DFT results

compound	space group	method	result
AgCuF<sub>6</sub>	R-3, No. 148	HSE06+D3	maximum local moment m<sub>max</sub> 1.25 μB; spontaneous magnetization 0.00 T
Fe<sub>2</sub>AuF<sub>3</sub>	C2, No. 5	DFT (r2SCAN)	maximum local moment m<sub>max</sub> 3.33 μB; spontaneous magnetization 0.00 T; E(lowest non-FM order) − E(FM) -14 meV per magnetic atom